Relaxed structures from a DFT study of interstitial O near the interface of Al2O3 on 4H-SiC(0001)

They can include metastable forms and reference structures, such as a clean host or a free molecule. Learned potentials proposed many of the starting structures, and made any amorphous part.

A periodic cell (Al50C75H4O82Si75, charge +1, net moment 1 μB), relaxed in HSE06:
286
Lattice="11.0974 0 0 -0.4268 11.0892 0 0.2194 0.2714 24.2736" pbc="T T T"
C 8.13 0.758 0.126
C 10.309 3.083 0.235
C 7.306 3.703 0.227
C 4.296 4.407 0.23
C 0.489 8.178 0.195
C 5.688 9.497 0.24
C 11.053 0.117 0.28
C 5.169 1.448 0.29
C 2.176 2.388 0.339
C 6.483 6.603 0.261
C 8.737 8.863 0.271
C 1.317 5.255 0.376
C 9.469 5.948 0.443
O 3.597 7.212 0.632
Si 6.473 0.185 0.834
Si 8.594 2.477 0.801
Si 6.984 8.33 0.829
Si 0.797 9.927 0.795
Si 3.442 1.082 0.852
Si 0.435 1.841 0.877
Si 5.623 3.194 0.863
Si 7.747 5.393 0.925
Si 4.842 6.035 0.919
Si 1.736 6.999 0.909
Si 8.955 10.656 0.87
Si 2.632 4.043 1.029
Si 9.957 7.652 1.006
Si 4.155 8.876 1.044
Si 10.718 4.724 1.079
C 6.485 0.235 2.74
C 3.475 0.98 2.733
C 8.613 2.472 2.733
C 0.953 9.896 2.708
C 0.502 1.769 2.771
C 5.625 3.2 2.762
C 7.764 5.414 2.811
C 4.804 6.134 2.797
C 1.791 6.924 2.783
C 6.954 8.369 2.751
C 3.948 9.09 2.832
C 9.03 10.62 2.764
C 2.636 3.981 2.864
C 10.743 4.701 2.901
C 9.922 7.659 2.854
Si 1.771 0.518 3.389
Si 9.884 1.256 3.398
Si 6.913 1.964 3.382
Si 3.929 2.717 3.416
Si 9.024 4.18 3.45
Si 6.07 4.909 3.445
Si 8.204 7.145 3.437
Si 5.26 7.861 3.443
Si 2.207 8.651 3.411
Si 10.329 9.404 3.403
Si 7.338 10.103 3.403
Si 4.361 10.851 3.391
Si 0.928 3.465 3.474
Si 3.085 5.702 3.456
Si 0.091 6.433 3.48
C 1.783 0.513 5.286
C 9.893 1.258 5.297
C 6.907 1.978 5.285
C 3.924 2.721 5.304
C 0.936 3.466 5.343
C 9.035 4.197 5.332
C 6.056 4.936 5.325
C 3.073 5.699 5.333
C 0.091 6.429 5.348
C 8.193 7.161 5.322
C 5.215 7.894 5.321
C 2.21 8.648 5.301
C 10.33 9.4 5.296
C 7.333 10.113 5.296
C 4.342 10.859 5.284
Si 6.479 0.255 5.921
Si 3.489 0.999 5.924
Si 0.504 1.739 5.938
Si 8.605 2.475 5.94
Si 5.637 3.211 5.935
Si 2.646 3.961 5.945
Si 9.9 7.672 5.939
Si 3.922 9.137 5.932
Si 0.935 9.882 5.934
Si 9.039 10.623 5.925
Si 10.747 4.698 5.958
Si 7.763 5.437 5.951
Si 4.784 6.176 5.958
Si 1.792 6.926 5.961
Si 6.916 8.395 5.952
C 6.467 0.258 7.808
C 3.49 1.009 7.808
C 0.507 1.742 7.821
C 8.598 2.482 7.825
C 5.636 3.229 7.817
C 2.645 3.966 7.826
C 10.746 4.703 7.835
C 7.767 5.453 7.824
C 4.779 6.188 7.838
C 1.79 6.922 7.839
C 9.896 7.679 7.814
C 6.902 8.402 7.832
C 3.914 9.143 7.825
C 0.937 9.876 7.817
C 9.033 10.627 7.81
Si 5.2 1.503 8.436
Si 10.309 2.969 8.446
Si 10.749 11.102 8.441
Si 8.163 0.754 8.45
Si 2.218 2.242 8.451
Si 7.341 3.743 8.465
Si 4.355 4.459 8.451
Si 1.359 5.193 8.464
Si 9.47 5.958 8.456
Si 6.491 6.675 8.477
Si 3.494 7.421 8.471
Si 0.503 8.151 8.461
Si 8.608 8.903 8.455
Si 5.62 9.627 8.477
Si 2.636 10.383 8.462
C 8.133 0.755 10.348
C 5.198 1.525 10.307
C 10.293 2.962 10.326
C 4.352 4.462 10.339
C 9.485 5.982 10.324
C 8.598 8.917 10.331
C 10.749 11.094 10.321
C 2.219 2.256 10.357
C 7.349 3.775 10.375
C 1.354 5.183 10.364
C 6.494 6.676 10.36
C 3.481 7.421 10.368
C 0.51 8.143 10.354
C 5.602 9.623 10.384
C 2.631 10.404 10.369
Si 0.497 1.739 10.907
Si 8.573 2.479 10.907
Si 5.649 3.244 10.917
Si 2.647 3.98 10.944
Si 10.715 4.705 10.946
Si 9.02 10.638 10.917
Si 6.416 0.263 10.999
Si 3.508 1.049 10.971
Si 7.818 5.519 11.045
Si 4.788 6.192 10.955
Si 1.776 6.896 10.97
Si 9.884 7.704 10.973
Si 6.899 8.397 11.009
Si 3.89 9.145 10.982
Si 0.926 9.864 10.959
H 0.526 1.691 12.383
H 4.753 6.162 12.445
O 10.611 4.661 12.528
O 6.166 0.297 12.623
O 3.641 1.161 12.649
O 8.44 2.434 12.567
O 5.643 3.196 12.589
O 2.789 4.011 12.622
O 1.858 6.857 12.635
O 9.78 7.895 12.624
O 6.942 8.265 12.607
O 3.725 9.254 12.643
O 0.897 9.68 12.608
O 9.108 10.74 12.552
O 8.053 5.682 12.677
Al 4.058 2.956 13.541
Al 4.231 10.846 13.498
Al 8.153 7.433 13.569
Al 9.363 4.145 13.655
Al 2.044 8.505 13.674
Al 10.188 9.46 13.684
Al 9.564 1.067 13.758
Al 6.922 2.404 13.774
Al 2.547 5.451 13.909
O 10.328 2.642 14.132
O 10.468 11.136 14.45
O 7.952 1.06 14.61
O 5.138 2.009 14.644
O 7.75 3.805 14.598
O 8.75 8.906 14.621
O 3.941 4.458 14.691
O 2.849 7.119 14.738
O 2.729 10.164 14.667
O 0.514 8.826 14.801
Al 1.077 11.029 14.919
O 2.002 1.653 14.956
O 1.272 4.571 14.952
Al 0.7 2.812 15.063
O 9.764 5.262 15.053
O 7.631 6.859 15.247
O 5.095 10.579 15.215
Al 7.937 5.179 15.726
Al 6.671 11.258 15.81
Al 0.147 5.533 15.945
Al 3.803 9.661 16.144
Al 4.7 1.377 16.234
Al 8.174 8.436 16.223
Al 4.419 4.431 16.378
Al 2.848 7.204 16.49
O 10.92 2.422 16.634
Al 0.387 8.671 16.618
O 6.189 4.418 16.74
O 0.976 6.929 16.653
O 0.59 10.652 16.681
O 4.538 8.032 16.765
O 6.344 1.427 16.904
O 7.406 10.076 16.875
O 2.331 8.91 17
O 3.969 2.816 17.053
O 9.728 8.512 17.195
O 3.5 11.126 17.207
O 8.843 5.136 17.326
O 3.233 5.573 17.259
Al 0.199 0.957 17.512
O 0.293 4.74 17.586
Al 6.792 2.994 17.682
Al 9.958 3.623 17.697
O 7.3 7.534 17.713
O 8.472 2.642 17.977
Al 1.877 10.479 18.038
Al 5.621 7.856 18.154
Al 1.817 5.209 18.342
O 1.773 1.181 18.352
Al 8.653 6.566 18.362
Al 3.181 2.229 18.504
O 9.656 11.284 18.564
O 0.612 9.131 18.718
Al 7.132 10.347 18.661
O 5.512 9.579 18.765
Al 9.885 9.164 19.029
O 10.462 2.771 19.242
O 2.275 3.638 19.171
O 4.568 1.464 19.397
Al 9.066 1.526 19.355
O 6.189 3.554 19.36
O 7.336 0.841 19.486
O 5.36 6.519 19.463
O 9.812 7.322 19.466
Al 4.377 10.767 19.453
O 8.171 9.362 19.641
O 1.592 6.371 19.703
O 2.651 10.423 19.664
O 8.124 5.597 19.767
Al 6.474 5.194 19.941
Al 1.606 8.177 19.852
Al 0.854 2.982 20.047
O 3.355 8.226 20.267
Al 5.812 2.206 20.485
Al 4.339 6.993 20.89
O 1.309 1.559 20.998
Al 9.343 6.345 20.952
O 10.188 9.769 20.994
O 9.478 1.211 21.174
O 0.611 4.238 21.233
O 4.642 10.6 21.22
Al 2.924 9.807 21.41
Al 11.027 0.386 21.486
O 4.324 2.801 21.548
Al 1.42 5.834 21.485
O 1.382 8.88 21.492
Al 8.46 9.231 21.453
O 3.347 5.67 21.663
O 8.147 7.445 21.715
O 7.095 2.364 21.811
O 6.386 5.166 21.785
O 10.93 6.84 21.763
Al 2.819 1.795 21.944
O 5.512 7.854 21.916
O 9.174 4.727 22.039
O 7.176 10.332 22.031
Al 8.145 0.929 22.37
Al 7.601 3.974 22.53
Al -0.022 8.529 22.523
Al 5.517 9.626 22.492
Al 3.938 4.246 22.637
Al 6.756 6.818 22.579
O 2.397 11.305 22.663
Al 10.765 4.258 22.765
O 3.627 9.188 22.954
O 11.262 0.375 23.146
O 9.371 9.082 23.143
O 2.551 3.014 23.179
O 1.176 5.326 23.263
H 5.413 1.74 23.469
H 9.729 6.278 23.629
C 3.258 9.776 24.119
C 2.525 10.983 24.077

A periodic cell (Al50C75H4O82Si75, charge -2), relaxed in HSE06:
286
Lattice="11.0974 0 0 -0.4268 11.0892 0 0.2194 0.2714 24.2736" pbc="T T T"
C 8.172 0.833 0.141
C 10.339 3.159 0.25
C 7.324 3.785 0.234
C 4.293 4.512 0.174
C 6.462 6.723 0.174
C 0.421 8.252 0.208
C 5.579 9.69 0.229
C 0.019 0.194 0.284
C 5.18 1.586 0.349
C 3.443 7.624 0.334
C 8.665 8.971 0.264
C 2.605 10.581 0.311
C 2.233 2.419 0.365
C 1.297 5.316 0.373
C 9.454 6.041 0.429
Si 6.484 0.319 0.815
Si 8.62 2.566 0.795
Si 4.738 6.266 0.758
Si 6.88 8.467 0.783
Si 0.862 9.979 0.815
Si 0.471 1.918 0.889
Si 5.613 3.337 0.851
Si 7.72 5.512 0.868
Si 1.7 7.093 0.857
Si 8.993 10.741 0.885
Si 3.493 1.16 1.011
Si 2.646 4.135 0.988
Si 9.908 7.759 0.986
Si 3.917 9.308 0.951
Si 10.71 4.812 1.057
C 6.468 0.368 2.745
C 8.607 2.583 2.734
C 4.735 6.3 2.708
C 6.903 8.498 2.719
C 0.905 10.006 2.745
C 0.499 1.881 2.79
C 5.604 3.343 2.763
C 2.621 4.103 2.847
C 7.728 5.541 2.774
C 1.758 7.046 2.774
C 9.88 7.773 2.847
C 3.892 9.295 2.824
C 9.015 10.728 2.78
C 3.475 1.143 2.855
C 10.722 4.817 2.892
Si 1.756 0.629 3.412
Si 9.875 1.368 3.394
Si 6.895 2.097 3.365
Si 3.913 2.87 3.441
Si 8.997 4.305 3.419
Si 6.018 5.071 3.381
Si 3.048 5.836 3.41
Si 8.158 7.27 3.399
Si 5.182 8.023 3.361
Si 2.182 8.775 3.402
Si 10.302 9.509 3.408
Si 7.31 10.225 3.381
Si 4.346 10.994 3.431
Si 0.916 3.586 3.459
Si 0.066 6.553 3.455
C 1.762 0.622 5.306
C 9.875 1.369 5.298
C 6.886 2.103 5.277
C 3.904 2.854 5.326
C 0.917 3.58 5.339
C 9.009 4.316 5.312
C 6.023 5.069 5.286
C 3.046 5.815 5.309
C 0.064 6.543 5.335
C 8.161 7.276 5.296
C 5.179 8.018 5.275
C 2.186 8.76 5.304
C 10.304 9.505 5.302
C 7.311 10.229 5.284
C 4.331 10.984 5.316
Si 6.466 0.377 5.91
Si 3.471 1.121 5.925
Si 0.485 1.85 5.933
Si 8.585 2.593 5.919
Si 5.617 3.343 5.916
Si 2.623 4.087 5.939
Si 10.724 4.813 5.937
Si 7.732 5.554 5.918
Si 4.753 6.301 5.921
Si 1.767 7.038 5.944
Si 9.87 7.777 5.92
Si 6.881 8.508 5.911
Si 3.901 9.251 5.917
Si 0.911 9.988 5.928
Si 9.018 10.73 5.912
C 6.459 0.373 7.791
C 3.47 1.115 7.808
C 0.489 1.844 7.818
C 8.582 2.591 7.808
C 5.618 3.343 7.804
C 2.622 4.077 7.826
C 10.725 4.807 7.822
C 7.741 5.556 7.802
C 4.752 6.295 7.811
C 1.766 7.023 7.832
C 9.87 7.774 7.798
C 6.879 8.507 7.796
C 3.899 9.249 7.813
C 0.915 9.976 7.811
C 9.018 10.727 7.799
Si 11.16 0.11 8.438
Si 8.155 0.859 8.426
Si 5.185 1.611 8.413
Si 2.2 2.348 8.443
Si 10.294 3.072 8.427
Si 4.335 4.569 8.441
Si 9.445 6.054 8.441
Si 6.463 6.782 8.442
Si 0.475 8.253 8.447
Si 8.584 8.998 8.43
Si 5.612 9.739 8.444
Si 2.614 10.48 8.449
Si 7.319 3.845 8.451
Si 1.334 5.296 8.466
Si 3.474 7.527 8.455
C 8.141 0.848 10.315
C 5.183 1.617 10.281
C 2.207 2.348 10.348
C 10.283 3.05 10.301
C 4.335 4.558 10.338
C 9.457 6.06 10.314
C 6.464 6.774 10.316
C 0.474 8.237 10.331
C 8.578 8.997 10.304
C 5.614 9.74 10.339
C 2.611 10.486 10.349
C 10.739 11.178 10.325
C 7.328 3.857 10.366
C 1.328 5.275 10.376
C 3.467 7.528 10.351
Si 3.493 1.121 10.934
Si 0.484 1.827 10.895
Si 8.573 2.564 10.884
Si 5.627 3.327 10.92
Si 2.632 4.07 10.948
Si 4.767 6.297 10.94
Si 9.008 10.709 10.899
Si 6.431 0.379 10.953
Si 10.68 4.782 10.952
Si 7.774 5.609 11.018
Si 1.751 7.01 10.951
Si 9.854 7.78 10.957
Si 6.879 8.487 10.984
Si 3.913 9.26 10.95
Si 0.914 9.936 10.98
H 0.517 1.789 12.367
H 4.752 6.266 12.428
O 8.464 2.463 12.539
O 10.517 4.656 12.527
O 9.061 10.743 12.532
O 6.255 0.508 12.598
O 3.64 1.198 12.606
O 5.615 3.21 12.59
O 2.796 4.037 12.629
O 7.921 5.778 12.634
O 1.778 6.986 12.586
O 9.719 7.919 12.606
O 6.898 8.344 12.577
O 3.916 9.412 12.569
O 0.896 9.718 12.62
Al 4.047 2.866 13.53
Al 4.315 10.925 13.481
Al 8.036 7.41 13.561
Al 6.915 2.266 13.679
Al 9.369 3.991 13.685
Al 1.899 8.408 13.735
Al 10.083 9.376 13.736
Al 9.569 0.975 13.785
Al 2.564 5.269 14.035
O 10.346 2.531 14.145
O 7.726 3.702 14.543
O 10.428 11.027 14.459
O 7.962 0.979 14.594
O 5.086 1.816 14.594
O 8.614 8.851 14.634
O 2.685 9.995 14.595
O 2.8 6.937 14.712
O 3.942 4.263 14.751
O 0.403 8.694 14.785
O 1.991 1.526 14.892
Al 1.061 10.904 14.88
O 1.249 4.414 14.969
Al 0.701 2.666 15.114
O 9.75 5.112 15.067
O 5.14 10.46 15.118
O 7.612 6.732 15.226
Al 7.925 5.048 15.721
Al 6.694 11.126 15.777
Al 0.121 5.389 15.976
Al 3.83 9.507 16.019
Al 4.729 1.249 16.244
Al 8.082 8.293 16.269
Al 4.445 4.249 16.445
Al 2.881 7.066 16.489
O 0.964 6.788 16.59
O 4.578 7.92 16.581
Al 0.333 8.503 16.645
O 0.586 10.538 16.625
O 10.956 2.257 16.669
O 6.222 4.232 16.725
O 6.39 1.306 16.873
O 2.32 8.765 16.855
O 7.367 9.967 16.881
O 3.477 10.984 17.038
O 4.019 2.634 17.139
O 9.664 8.38 17.146
O 3.233 5.383 17.201
O 8.805 4.96 17.333
Al 0.252 0.804 17.568
O 0.312 4.575 17.578
Al 6.881 2.842 17.697
O 7.176 7.381 17.713
Al 10.019 3.46 17.789
Al 1.918 10.303 17.876
O 8.553 2.471 18.066
Al 5.381 7.67 18.222
O 1.853 0.939 18.378
Al 1.858 4.994 18.352
Al 8.493 6.368 18.394
O 9.685 11.121 18.538
Al 3.245 1.992 18.608
O 0.588 8.866 18.583
Al 7.07 10.234 18.659
O 5.489 9.476 18.802
Al 9.884 8.941 19.025
O 3.712 7.58 19.053
O 2.33 3.427 19.177
O 10.609 2.579 19.312
O 6.208 3.324 19.345
Al 9.19 1.32 19.433
O 9.716 7.14 19.396
O 2.624 9.849 19.431
O 4.573 1.101 19.523
O 5.532 6.236 19.511
Al 2.027 8.062 19.451
O 7.35 0.74 19.553
O 1.571 6.229 19.55
O 8.136 9.251 19.589
Al 4.244 10.382 19.64
O 8.176 5.337 19.82
Al 6.52 4.94 20.02
Al 0.979 2.841 20.218
Al 5.992 1.935 20.448
Al 4.208 6.891 20.665
Al 9.39 6.26 20.943
O 10.139 9.476 20.922
O 1.584 1.395 21.099
O 9.644 0.887 21.161
O 0.719 4.233 21.231
O 2.488 7.785 21.232
Al 1.558 6.003 21.4
Al 8.402 9.145 21.386
O 4.316 10.1 21.375
O 3.452 5.428 21.484
O 4.507 2.567 21.614
Al -0.191 11.135 21.584
O 10.974 6.898 21.719
O 8.165 7.354 21.7
O 5.485 7.738 21.73
O 7.293 2.265 21.793
O 6.454 5 21.842
O 1.072 9.852 22.008
O 7.103 10.249 22
Al 3.058 1.536 22.141
O 9.281 4.694 22.073
Al 2.754 9.42 22.11
Al 8.306 0.809 22.381
Al 7.719 3.893 22.547
Al 6.711 6.731 22.475
Al -0.105 8.559 22.491
Al 4.029 4.137 22.565
Al 5.497 9.435 22.551
Al 10.905 4.287 22.751
O 9.307 9.188 23.13
O 2.923 11.155 23.128
O 11.116 0.693 23.183
O 2.668 2.912 23.192
O 1.25 5.383 23.233
O 3.736 8.543 23.304
H 5.365 1.846 23.53
H 9.736 6.354 23.616

A periodic cell (Al50C75H4O82Si75, charge -1, net moment 1 μB), relaxed in HSE06:
286
Lattice="11.0974 0 0 -0.4268 11.0892 0 0.2194 0.2714 24.2736" pbc="T T T"
C 8.185 0.836 0.131
C 0.091 0.209 0.237
C 10.334 3.166 0.241
C 7.321 3.787 0.229
C 4.294 4.514 0.171
C 6.468 6.729 0.17
C 0.423 8.231 0.199
C 8.692 8.982 0.247
C 5.577 9.696 0.225
C 5.181 1.587 0.344
C 3.443 7.625 0.326
C 2.592 10.592 0.298
C 2.235 2.421 0.362
C 1.299 5.313 0.371
C 9.451 6.042 0.423
Si 6.477 0.321 0.821
Si 8.617 2.58 0.799
Si 4.741 6.269 0.756
Si 6.874 8.469 0.786
Si 0.875 9.923 0.832
Si 0.469 1.97 0.911
Si 5.612 3.34 0.852
Si 7.719 5.513 0.869
Si 1.708 7.082 0.859
Si 8.942 10.733 0.902
Si 3.492 1.163 1.014
Si 2.65 4.14 0.989
Si 9.913 7.75 0.987
Si 3.915 9.304 0.952
Si 10.71 4.821 1.057
C 6.472 0.371 2.742
C 8.607 2.587 2.731
C 4.737 6.303 2.704
C 6.909 8.503 2.714
C 0.908 10.002 2.742
C 0.5 1.883 2.791
C 5.604 3.344 2.76
C 2.623 4.103 2.845
C 7.729 5.543 2.771
C 1.76 7.046 2.772
C 9.881 7.774 2.842
C 3.893 9.297 2.82
C 9.032 10.737 2.766
C 3.477 1.144 2.852
C 10.723 4.818 2.889
Si 1.761 0.63 3.414
Si 9.875 1.381 3.402
Si 6.895 2.103 3.369
Si 3.915 2.872 3.445
Si 8.997 4.309 3.422
Si 6.019 5.072 3.383
Si 3.052 5.836 3.414
Si 8.16 7.268 3.402
Si 5.184 8.024 3.362
Si 2.189 8.77 3.409
Si 10.308 9.503 3.414
Si 7.307 10.227 3.382
Si 4.347 10.995 3.435
Si 0.92 3.594 3.466
Si 0.069 6.552 3.458
C 1.763 0.622 5.303
C 9.877 1.37 5.296
C 6.888 2.105 5.275
C 3.905 2.854 5.325
C 0.919 3.581 5.339
C 9.011 4.316 5.31
C 6.025 5.07 5.284
C 3.048 5.816 5.308
C 0.065 6.543 5.333
C 8.163 7.277 5.294
C 5.182 8.019 5.271
C 2.188 8.761 5.304
C 10.306 9.506 5.299
C 7.318 10.231 5.277
C 4.334 10.985 5.313
Si 6.469 0.38 5.912
Si 3.473 1.122 5.928
Si 0.488 1.851 5.937
Si 8.586 2.595 5.923
Si 5.618 3.345 5.919
Si 2.626 4.088 5.943
Si 10.725 4.814 5.942
Si 7.733 5.555 5.921
Si 4.755 6.302 5.923
Si 1.77 7.037 5.948
Si 9.871 7.777 5.923
Si 6.885 8.508 5.913
Si 3.904 9.252 5.92
Si 0.914 9.988 5.932
Si 9.022 10.731 5.916
C 6.462 0.373 7.789
C 3.471 1.115 7.806
C 0.492 1.844 7.817
C 8.584 2.591 7.808
C 5.62 3.343 7.804
C 2.624 4.077 7.826
C 10.726 4.807 7.822
C 7.743 5.556 7.801
C 4.754 6.296 7.809
C 1.767 7.023 7.831
C 9.871 7.775 7.798
C 6.881 8.508 7.794
C 3.9 9.249 7.812
C 0.917 9.976 7.81
C 9.021 10.727 7.798
Si 11.162 0.111 8.441
Si 8.157 0.859 8.429
Si 5.187 1.611 8.415
Si 2.202 2.348 8.446
Si 10.295 3.072 8.43
Si 4.337 4.569 8.443
Si 9.447 6.054 8.444
Si 6.465 6.782 8.444
Si 0.477 8.253 8.449
Si 8.586 8.999 8.432
Si 5.613 9.739 8.446
Si 7.322 3.846 8.453
Si 1.335 5.296 8.468
Si 3.476 7.527 8.457
Si 2.616 10.481 8.451
C 8.142 0.847 10.316
C 5.185 1.616 10.281
C 2.209 2.347 10.348
C 10.285 3.049 10.302
C 4.337 4.558 10.336
C 9.459 6.06 10.315
C 6.465 6.774 10.315
C 3.467 7.526 10.35
C 0.476 8.237 10.332
C 8.579 8.997 10.304
C 5.614 9.739 10.339
C 2.613 10.486 10.35
C 10.741 11.178 10.325
C 7.331 3.857 10.365
C 1.329 5.274 10.375
Si 3.495 1.121 10.938
Si 0.485 1.827 10.898
Si 8.575 2.563 10.887
Si 5.629 3.328 10.919
Si 2.633 4.069 10.947
Si 4.769 6.296 10.941
Si 9.009 10.709 10.901
Si 6.431 0.377 10.955
Si 10.682 4.781 10.954
Si 7.775 5.609 11.019
Si 1.752 7.008 10.952
Si 9.855 7.781 10.959
Si 6.879 8.487 10.984
Si 3.913 9.257 10.951
Si 0.917 9.937 10.982
H 0.517 1.789 12.37
H 4.753 6.267 12.428
O 8.466 2.461 12.542
O 10.519 4.656 12.53
O 9.063 10.743 12.533
O 6.25 0.501 12.599
O 3.642 1.199 12.61
O 5.619 3.212 12.587
O 2.796 4.037 12.626
O 7.921 5.779 12.634
O 1.78 6.979 12.587
O 9.72 7.92 12.607
O 6.897 8.346 12.578
O 3.909 9.404 12.572
O 0.9 9.72 12.621
Al 4.054 2.875 13.529
Al 4.31 10.919 13.477
Al 8.035 7.411 13.56
Al 6.911 2.27 13.685
Al 9.372 3.991 13.688
Al 1.904 8.408 13.731
Al 10.08 9.378 13.735
Al 9.567 0.978 13.785
Al 2.56 5.275 14.027
O 10.346 2.532 14.152
O 7.726 3.704 14.544
O 10.425 11.028 14.464
O 7.961 0.982 14.596
O 5.099 1.837 14.599
O 8.612 8.853 14.633
O 2.686 9.996 14.601
O 3.94 4.272 14.745
O 2.798 6.942 14.711
O 0.406 8.698 14.784
O 1.989 1.52 14.907
Al 1.058 10.9 14.879
O 1.25 4.413 14.971
Al 0.702 2.665 15.119
O 9.748 5.114 15.073
O 5.127 10.481 15.131
O 7.611 6.735 15.229
Al 7.923 5.05 15.717
Al 6.695 11.132 15.779
Al 0.122 5.387 15.975
Al 3.823 9.511 16.027
Al 4.732 1.241 16.237
Al 8.08 8.293 16.265
Al 4.444 4.248 16.436
Al 2.881 7.064 16.484
O 0.964 6.786 16.593
O 4.576 7.925 16.582
Al 0.335 8.501 16.637
O 0.583 10.532 16.629
O 10.953 2.256 16.68
O 6.219 4.235 16.724
O 6.389 1.303 16.886
O 2.318 8.762 16.867
O 7.368 9.971 16.882
O 4.018 2.631 17.13
O 9.664 8.385 17.144
O 3.473 10.986 17.057
O 3.234 5.383 17.202
O 8.792 4.949 17.338
Al 0.249 0.796 17.562
O 0.305 4.574 17.581
Al 6.881 2.849 17.687
O 7.174 7.384 17.716
Al 10.011 3.458 17.791
Al 1.912 10.3 17.884
O 8.548 2.461 18.071
Al 5.381 7.673 18.217
Al 1.856 4.989 18.342
O 1.842 0.936 18.393
Al 8.484 6.36 18.389
Al 3.241 1.987 18.589
O 0.583 8.862 18.587
O 9.697 11.126 18.566
Al 7.066 10.24 18.654
O 5.488 9.48 18.807
Al 9.879 8.928 19.002
O 3.715 7.59 19.059
O 2.327 3.42 19.176
O 10.586 2.591 19.339
O 6.206 3.322 19.342
Al 9.191 1.325 19.443
O 9.707 7.136 19.391
Al 2.024 8.055 19.439
O 2.611 9.849 19.448
O 4.564 1.102 19.529
O 1.575 6.224 19.545
O 5.529 6.236 19.511
O 7.359 0.737 19.582
O 8.136 9.255 19.581
Al 4.235 10.382 19.633
O 8.168 5.338 19.825
Al 6.513 4.936 20.014
Al 0.974 2.842 20.212
Al 5.985 1.932 20.435
Al 4.21 6.887 20.656
Al 9.383 6.257 20.934
O 10.139 9.461 20.917
O 1.552 1.388 21.12
O 9.657 0.869 21.205
O 0.728 4.232 21.233
O 2.476 7.779 21.232
Al 1.564 5.997 21.388
Al 8.394 9.143 21.366
O 4.309 10.107 21.376
O 3.452 5.428 21.482
Al -0.189 11.102 21.525
O 4.499 2.569 21.618
O 10.969 6.884 21.716
O 8.172 7.361 21.71
O 5.481 7.737 21.732
O 7.281 2.263 21.796
O 6.448 5 21.841
O 1.066 9.849 22.009
O 7.093 10.237 21.999
Al 3.056 1.539 22.132
O 9.276 4.695 22.072
Al 2.75 9.41 22.085
Al 8.261 0.8 22.358
Al 7.714 3.897 22.541
Al 6.711 6.732 22.468
Al -0.101 8.541 22.473
Al 5.484 9.427 22.546
Al 4.03 4.141 22.56
Al 10.904 4.308 22.742
O 9.319 9.226 23.126
O 2.9 11.158 23.131
O 11.204 0.669 23.21
O 2.657 2.909 23.194
O 1.252 5.387 23.234
O 3.732 8.556 23.301
H 5.362 1.848 23.525
H 9.731 6.356 23.61
